Compound & Symmetry & lab value & Method & Result \\
\hline
monoclinic PHSF2 & P21/c & - & r²SCAN+rVV10 & stiffness matrix element C11 19.7 GPa; stiffness matrix element C12 7.4 GPa; stiffness matrix element C13 7.6 GPa; stiffness matrix element C22 19.2 GPa; stiffness matrix element C23 2.6 GPa; stiffness matrix element C33 17.7 GPa \\
hexagonal Ga2Cu2ZrHf & P-6m2 & - & r²SCAN & interband ε2 at 3 eV 13; interband ε2 at 5 eV 11 \\
tetragonal Ti8Si & I4/mmm & - & r²SCAN & mean atoms-in-molecules (AIM) basin volume for Ti 15.5 Å³; mean atoms-in-molecules (AIM) basin volume for Si 23.7 Å³ \\
monoclinic Ga3Cu2Ca2 & C2/m & - & r²SCAN & ωp 4.62 eV; vF,rms 6.55 ×10⁵ m/s; ρ0λ product 16.7 ×10⁻¹⁶ Ω m²; minimum plasma energy ħω_p 3.93 eV; largest principal plasma frequency 5.18 eV; electrical resistivity times electron mean free path (ρ·λ) for transport along the best axis 13.4 ×10⁻¹⁶ Ω m² \\
monoclinic Al3NiZr & P21/m & - & r²SCAN & electric field gradient (EFG) Vzz at zirconium nuclei 5.77 ×10²¹ V/m²; ηQ(Zr) 0.06; absolute value of the nuclear quadrupole coupling constant of zirconium 24.6 MHz; highest NQR transition frequency for Zr 7.36 MHz; electric field gradient (EFG) Vzz at nickel nuclei 2.91 ×10²¹ V/m²; ηQ(Ni) 0.36 \\
triclinic AlSO2Cl3 & P-1 & - & r²SCAN+rVV10 shifted to the HSE06 gap & n(0) 1.68; high-frequency dielectric constant ε∞ 2.82; optical constant n at 589 nm 1.70; long-wavelength refractive-index anisotropy 0.232; birefringence at 589 nm 0.256; V-number 38 \\
alpha-gadolinium pyrosilicate & - & density 5820 kg/m³, or 5.82 g/cm³ (293 K) & r²SCAN & shear modulus 51.5 GPa; elastic modulus (E) 137 GPa; negative ratio of transverse to axial strain 0.33; ρ_calc 5.91 g/cc; bulk modulus (K) 135 GPa; universal anisotropy index (5G_V/GR + KV/KR − 6) 1.2 \\
YSc7 & Fm-3m & - & r²SCAN & Y 4d orbital occupancy per atom 2.5; barycentre of the filled part of the Y 4d band referenced to the Fermi energy -1.07 eV; Sc 3d orbital occupancy per atom 1.8; barycentre of the filled part of the Sc 3d band referenced to the Fermi energy -0.91 eV \\